First-principles data

Within r²SCAN, Pt6SnBi (P4mm, no. 99) is found to have a ρ_calc of 17.44 g/cm3, an energy relative to competing phases of 60 meV atom⁻¹, a cohesion energy of 5.16 eV/atom and an electronic density of states at the Fermi level N(EF) of 0.64 per eV per atom.